DFT results

compound & symmetry & case & method & remark & result \\
\hline
Cs$_{4}$BeAs$_{2}$ & R$\bar{3}$m & - & GAM & doubtful: it includes the strain energy of another functional's geometry & ΔH$_{f}$ -0.11 eV/atom \\
Ba$_{2}$AlBiO$_{6}$ & Fm$\bar{3}$m & - & r²SCANh & - & calculated direct band gap 1.220 eV \\
LaAgZn2 & R-3m & - & r²SCAN & - & lattice parameter a 4.454 Å; c 15.27 Å; density ρ 7.169 g/cc; avg. NN distance r$_{NN}$ 2.782 Å \\
AuCrS2 & R-3m, No. 166 & -1% biaxial strain parallel to (10-10) & GGA-PBEsol & - & magnetic moment 0.00 Bohr magnetons per atom \\